Calculated properties

Compound  Space group  Case  Theory  Remark  Result  measured
Sr₂ScRuO₆  P4/mmm  -  SevenNet-0 (machine-learned potential)  -  shear modulus (Hill average) 60.95 GPa; Young's modulus (Hill average) 158.1 GPa; elastic constant C11 210.9 GPa; elastic constant C12 82.53 GPa; elastic constant C13 83.81 GPa; elastic constant C33 248.9 GPa  -
PtCo₃Al₄  Im-3m  -  MACE-MPA-0 (machine-learned potential)  -  shear modulus (Hill average) 85.44 GPa; Young's modulus (Hill average) 222.9 GPa; elastic constant C11 255.5 GPa; elastic constant C12 157.4 GPa; elastic constant C44 123.9 GPa; Poisson's ratio (Hill average) 0.304  -
V2Co4PtGeSi4  I4mm  -  MACE-MPA-0 (machine-learned potential)  -  shear modulus (Hill average) 72.09 GPa; Young's modulus (Hill average) 194.7 GPa; elastic constant C11 302.0 GPa; elastic constant C12 167.0 GPa; elastic constant C13 184.4 GPa; elastic constant C33 272.1 GPa  -
Mn₂Co₃  R-3m  -  PET-OMat-S (machine-learned potential)  -  shear modulus (Hill average) 84.19 GPa; Young's modulus (Hill average) 207.7 GPa; elastic constant C11 261.4 GPa; elastic constant C12 78.59 GPa; elastic constant C13 57.18 GPa; elastic constant C33 260.5 GPa  -
AgGe₂P₃  Imm2  -  DFT-HSE06  -  shear modulus (Hill average) 41.87 GPa; Young's modulus (Hill average) 107.0 GPa; Poisson's ratio (Hill average) 0.277; longitudinal speed of sound in a polycrystal 5.445 km/s; transverse speed of sound in a polycrystal 3.023 km/s; elastic Debye temperature 363.9 K  -
La₃Ag₃Si₂Ge  P-62m  -  PET-OMat-S (machine-learned potential)  -  shear modulus (Hill average) 32.29 GPa; Young's modulus (Hill average) 83.31 GPa; elastic constant C11 93.08 GPa; elastic constant C12 37.20 GPa; elastic constant C13 58.53 GPa; elastic constant C33 114.8 GPa  -
MgGa₂Se₂S₂  C2  on the lattice of MgAl2Se2S2  DFT-r2SCAN  -  shear modulus (Hill average) 22.46 GPa; Young's modulus (Hill average) 57.94 GPa; Poisson's ratio (Hill average) 0.290; longitudinal speed of sound in a polycrystal 4.412 km/s; transverse speed of sound in a polycrystal 2.400 km/s  -
Hf₄Mn  I4/m  -  MACE-MPA-0 (machine-learned potential)  -  shear modulus (Hill average) 40.49 GPa; Young's modulus (Hill average) 109.5 GPa; elastic constant C11 187.6 GPa; elastic constant C12 85.36 GPa; elastic constant C13 91.83 GPa; elastic constant C33 194.5 GPa  -
ScTi₂B₆  P6/mmm  -  SevenNet-l3i5 (machine-learned potential)  -  shear modulus (Hill average) 166.2 GPa; Young's modulus (Hill average) 398.3 GPa; elastic constant C11 480.2 GPa; elastic constant C12 103.2 GPa; elastic constant C13 120.1 GPa; elastic constant C33 351.2 GPa  -
CrRh₄  I4/m  -  MACE-MPA-0 (machine-learned potential)  -  shear modulus (Hill average) 140.3 GPa; Young's modulus (Hill average) 356.5 GPa; elastic constant C11 418.7 GPa; elastic constant C12 161.4 GPa; elastic constant C13 192.1 GPa; elastic constant C33 399.3 GPa  -
NaCl-type strontium oxide  -  -  rev-vdW-DF2  -  shear modulus (Hill average) 59.63 GPa; Young's modulus (Hill average) 146.1 GPa; elastic constant C11 176.1 GPa; elastic constant C12 44.62 GPa; elastic constant C44 55.86 GPa  shear modulus 59 GPa (cubic, polycrystal, 293 K), Young's modulus 142.3 GPa (300 K, Hill average of single-crystal elastic constants), C11 173 GPa (NaCl type, single crystal, 298 K, adiabatic), C12 45 GPa (NaCl type, single crystal, 298 K, adiabatic), C44 56 GPa (NaCl type, single crystal, 298 K, adiabatic)
C12H4I4Te2S4  P-1  -  rVV10  -  shear modulus (Hill average) 6.32 GPa; Young's modulus (Hill average) 16.65 GPa; Poisson's ratio (Hill average) 0.317  -
Zr₅CrN₆  C2/m  -  SevenNet-0 (machine-learned potential)  not the ground state  shear modulus (Hill average) 74.64 GPa; Young's modulus (Hill average) 203.3 GPa; Poisson's ratio (Hill average) 0.362; longitudinal speed of sound in a polycrystal 7.081 km/s; transverse speed of sound in a polycrystal 3.294 km/s; elastic Debye temperature 483.6 K  -
Zn₇S₂Te₅  R3m  -  Stillinger-Weber (force field)  -  shear modulus (Hill average) 30.26 GPa; Young's modulus (Hill average) 80.44 GPa; elastic constant C11 137.0 GPa; elastic constant C12 67.32 GPa; elastic constant C13 49.52 GPa; elastic constant C33 108.4 GPa  -
PuIn₂  Fd-3m  -  MACE-MPA-0 (machine-learned potential)  -  shear modulus (Hill average) 32.06 GPa; Young's modulus (Hill average) 80.16 GPa; elastic constant C11 99.66 GPa; elastic constant C12 30.42 GPa; elastic constant C44 30.45 GPa; Poisson's ratio (Hill average) 0.250  -
TaRhPtZn  I-4m2  -  PET-OMat-S (machine-learned potential)  -  shear modulus (Hill average) 77.24 GPa; Young's modulus (Hill average) 207.0 GPa; elastic constant C11 260.2 GPa; elastic constant C12 197.8 GPa; elastic constant C13 169.1 GPa; elastic constant C33 355.4 GPa  -
magnesium germanium nitride (MgGeN₂)  R-3m  -  SevenNet-0 (machine-learned potential)  -  shear modulus (Hill average) 94.08 GPa; Young's modulus (Hill average) 241.7 GPa; elastic constant C11 353.2 GPa; elastic constant C12 136.1 GPa; elastic constant C13 81.57 GPa; elastic constant C33 379.1 GPa  -
Mg4Pt3Zn  P4/mmm  -  PET-OMat-S (machine-learned potential)  -  shear modulus (Hill average) 42.90 GPa; Young's modulus (Hill average) 112.8 GPa; elastic constant C11 159.6 GPa; elastic constant C12 59.81 GPa; elastic constant C13 90.35 GPa; elastic constant C33 115.3 GPa  -
Co2Pt3Cu2  R3m  -  PET-OMat-S (machine-learned potential)  -  shear modulus (Hill average) 81.15 GPa; Young's modulus (Hill average) 212.8 GPa; elastic constant C11 342.5 GPa; elastic constant C12 135.1 GPa; elastic constant C13 111.3 GPa; elastic constant C33 295.0 GPa  -
silicon mononitride (SiN)  Pnnm  -  DFT-PBEsol  -  shear modulus (Hill average) 84.67 GPa; Young's modulus (Hill average) 215.2 GPa; Poisson's ratio (Hill average) 0.271; longitudinal speed of sound in a polycrystal 9.841 km/s; transverse speed of sound in a polycrystal 5.516 km/s  -
Ba₂Ni₂Pd₂Sb₃  I-4m2  on the lattice of Ba2Pt2Pd2Sb3  PET-OMat-S (machine-learned potential)  -  shear modulus (Hill average) 21.98 GPa; Young's modulus (Hill average) 57.35 GPa; elastic constant C11 77.92 GPa; elastic constant C12 27.08 GPa; elastic constant C13 38.72 GPa; elastic constant C33 77.43 GPa  -
Pt₅AuP  P4/mmm  -  PET-OMat-S (machine-learned potential)  -  shear modulus (Hill average) 40.38 GPa; Young's modulus (Hill average) 113.7 GPa; elastic constant C11 250.1 GPa; elastic constant C12 221.7 GPa; elastic constant C13 160.1 GPa; elastic constant C33 265.2 GPa  -
Pb₅HgSe₆  C2/m  -  GFN1-xTB (tight binding)  -  shear modulus (Hill average) 43.66 GPa; Young's modulus (Hill average) 112.4 GPa; Poisson's ratio (Hill average) 0.287; longitudinal speed of sound in a polycrystal 3.970 km/s; transverse speed of sound in a polycrystal 2.169 km/s; elastic Debye temperature 244.7 K  -
Ta₃NbC₅  Cm  -  MACE-MPA-0 (machine-learned potential)  -  shear modulus (Hill average) 141.9 GPa; Young's modulus (Hill average) 351.8 GPa; Poisson's ratio (Hill average) 0.239; longitudinal speed of sound in a polycrystal 6.298 km/s; transverse speed of sound in a polycrystal 3.687 km/s; elastic Debye temperature 527.3 K  -